{"compound": "N-on-O substitutional defect near the amorphous Al2O3/amorphous In3GaZn2O8 heterointerface", "system": "site with 1 Al, 1 Ga and 1 In neighbors in amorphous In3GaZn2O8, 0.1 Å away from interface 1", "method": "r²SCAN", "remark": "one site in one model; the glass itself may hold the carrier; includes a wider rearrangement of the stack; not converged with the cell's size; an unsure charge correction; its depth differs with its charge; the same calculation in HSE06 missed its lab check", "Et − Ev (+5/+4), a-In3GaZn2O8 [eV]": 0.21, "Et − Ev (+4/+3), a-In3GaZn2O8 [eV]": 1.12}